Simulation summary

BeScTa2N4 [P2/m], (001) surface; DFT (r2SCAN); workfunction: 4.2 eV